{"compound": "monoclinic NiPt5", "space_group": "C2/m", "method": "r²SCAN", "magnetization M [μB/atom]": 0.5}
{"compound": "triclinic C18H16N14O2Zn", "space_group": "P-1", "method": "r2SCAN+rVV10", "me* at 18° from [011] [m₀]": 1.1, "electron effective mass along a direction 2° from [100] [m₀]": 5.8, "me* at 18° from [01−1] [m₀]": 43}
{"compound": "monoclinic CoNbTe2", "space_group": "P21/c", "method": "r2SCAN+rVV10", "optical dielectric constant (real part, 633 nm)": 8.7, "imaginary relative permittivity (2nk) at 633 nm": 14}
{"compound": "monoclinic TaNbSe4", "space_group": "C2/m", "method": "r2SCAN+rVV10", "width of the photon-energy range with hyperbolic dispersion [eV]": 0.30, "⟨ε2^inter⟩ (800–2500 nm)": 15}
{"compound": "tetragonal BaAgIn6", "space_group": "P4/mmm", "method": "r²SCAN", "calculated electronic band gap [eV]": 0.0}
{"compound": "Rb3Tl3HgF8", "space_group": "R-3m", "method": "r²SCAN", "zz component of the Rb electric-field-gradient tensor in its principal axis system [×10²¹ V/m²]": 4.54, "electric field gradient asymmetry η at the rubidium nucleus": 0.58, "absolute value of the nuclear quadrupole coupling constant of rubidium [MHz]": 14.6, "highest ν_NQR(Rb) [MHz]": 7.73, "zz component of the Tl electric-field-gradient tensor in its principal axis system [×10²¹ V/m²]": 7.09, "electric field gradient asymmetry η at the thallium nucleus": 0.61}
{"compound": "HfSn2", "space_group": "P6222", "method": "r²SCAN", "Hf 5d partial density of states at the Fermi level per eV per Hf atom": 0.71, "Sn 5s partial density of states at the Fermi level per eV per Sn atom": 0.027, "Sn 5p partial density of states at the Fermi level per eV per Sn atom": 0.17}
{"compound": "monoclinic Ca3Ge2P4", "space_group": "P21/c", "method": "r²SCAN", "single-crystal elastic constant C11 [GPa]": 105, "single-crystal elastic constant C12 [GPa]": 28.1, "single-crystal elastic constant C13 [GPa]": 36.2, "single-crystal elastic constant C22 [GPa]": 106, "single-crystal elastic constant C23 [GPa]": 35.9, "single-crystal elastic constant C33 [GPa]": 112}
{"compound": "rhombohedral InSn3I8", "space_group": "R-3m", "method": "r2SCAN+rVV10", "Bader partial charge averaged over In sites [e]": 0.89, "Bader partial charge averaged over Sn sites [e]": 0.96, "Bader partial charge averaged over I sites [e]": -0.47}
{"compound": "orthorhombic MgAg7Zn2Sb2", "space_group": "Cmmm", "method": "r²SCAN", "Ag 4d partial density of states at the Fermi level per eV per Ag atom": 0.039, "Zn 3d partial density of states at the Fermi level per eV per Zn atom": 0.011, "Sb 5s partial density of states at the Fermi level per eV per Sb atom": 0.029, "Sb 5p partial density of states at the Fermi level per eV per Sb atom": 0.58}
{"compound": "monoclinic Zr6C5", "space_group": "C2/c", "method": "r²SCAN", "absorption cross section per unit volume of a small sphere in water from 400 to 700 nm [μm²/μm³]": 14, "absorption cross section per unit volume of a small sphere in water from 700 to 1350 nm [μm²/μm³]": 7.3}
{"compound": "Zr2CuGa2", "space_group": "P4/mbm", "method": "r²SCAN", "absolute value of the nuclear quadrupole coupling constant of copper [MHz]": 12.1, "highest ν_NQR(Cu) [MHz]": 6.06, "zz component of the Ga electric-field-gradient tensor in its principal axis system [×10²¹ V/m²]": -6.20, "electric field gradient asymmetry η at the gallium nucleus": 0.14, "absolute value of the nuclear quadrupole coupling constant of gallium [MHz]": 25.6, "highest ν_NQR(Ga) [MHz]": 12.9}
{"compound": "orthorhombic Hf3Ga", "space_group": "Cmcm", "method": "r²SCAN", "optical dielectric constant (real part, 633 nm)": 2.4, "imaginary relative permittivity (2nk) at 633 nm": 23}
{"compound": "Sb3O4F", "space_group": "Cc", "method": "r²SCAN", "zz component of the F electric-field-gradient tensor in its principal axis system [×10²¹ V/m²]": 9.40, "electric field gradient asymmetry η at the fluorine nucleus": 0.16}
{"compound": "monoclinic AgSi2BO6", "space_group": "C2/c", "method": "r²SCAN", "me* (5° from c*) [m₀]": 0.51, "electron effective mass along b [m₀]": 0.67, "electron effective mass along a direction 5° from [100] [m₀]": 0.72}
{"compound": "triclinic ZnInF4", "space_group": "P1", "method": "r²SCAN", "me* at 10° from [110] [m₀]": 0.45, "me* at 10° from [011] [m₀]": 1.3, "me* at 19° from [1−11] [m₀]": 4.0}
{"compound": "monoclinic Y6SnP2Te3", "space_group": "C2/m", "method": "r2SCAN+rVV10", "450 nm reflectance [%]": 31, "550 nm reflectance [%]": 30, "633 nm reflectance [%]": 33, "650 nm reflectance [%]": 33}
{"compound": "HoNiAl2", "space_group": "Cmcm", "method": "r²SCAN", "Bader partial charge averaged over Ho sites [e]": 1.46, "Bader partial charge averaged over Ni sites [e]": -3.13, "Bader partial charge averaged over Al sites [e]": 0.83}
{"compound": "orthorhombic Sr6Fe(CN2)2N3", "space_group": "P21212", "method": "r²SCAN", "ratio of bulk modulus to shear modulus": 2.11, "compressional wave velocity [km s⁻¹]": 4.91, "shear sound velocity [km s⁻¹]": 2.64, "Debye-averaged speed of sound [km s⁻¹]": 2.95, "Debye temp. [K]": 338, "κph,min [W m-1 K-1]": 0.84}
{"compound": "rhombohedral AuAlS2", "space_group": "R-3m", "method": "r²SCAN", "conduction-band density-of-states effective mass [m₀]": 0.78, "Nc at 300 K [per cm³]": 1.7e+19, "energy separation to the next conduction band [eV]": 1.83, "effective hole mass [m₀]": 0.67, "density-of-states mass md* for holes [m₀]": 2.7, "effective density of states at the valence band edge at 300 K [per cm³]": 1.1e+20}
{"compound": "tetragonal CrMn2Fe", "space_group": "P4/mmm", "method": "r²SCAN", "L* value": 78, "CIELAB a*": -2, "colour coordinate b*": -2, "chroma C*": 3}
{"compound": "SrRhCuAs2", "space_group": "I-4m2", "method": "r²SCAN", "elastic shear modulus [GPa]": 25.1, "modulus of elasticity [GPa]": 64.9, "Poisson's ratio": 0.29, "ρ_calc [g/cm³]": 6.88, "bulk modulus of elasticity [GPa]": 40.2, "universal anisotropy index (5G_V/GR + KV/KR − 6)": 3.1}
{"compound": "monoclinic Au7Ga3Sn", "space_group": "C2/m", "method": "r²SCAN", "450 nm reflectance [%]": 68, "550 nm reflectance [%]": 68, "633 nm reflectance [%]": 68, "650 nm reflectance [%]": 68}
{"compound": "orthorhombic LiAc4AuO8", "space_group": "Cmmm", "method": "r²SCAN", "number of electrons in occupied 5d states per Au atom": 8.8, "band center ε_5d − E_VBM of occupied Au states [eV]": -4.32, "number of electrons in occupied 6d states per Ac atom": 1.1, "band center ε_6d − E_VBM of occupied Ac states [eV]": -1.83, "number of electrons in occupied 5f states per Ac atom": 0.4, "band center ε_5f − E_VBM of occupied Ac states [eV]": -1.29}